{"compound": "FePTe", "space_group": "P21/c", "method": "HSE06 hybrid DFT", "mean distance from the P site to its 3 nearest neighbours [Å]": 2.225}
{"compound": "P2Te5", "space_group": "C2/m", "method": "r2SCAN+D3(BJ)", "mean distance from the P site to its 3 nearest neighbours [Å]": 2.571}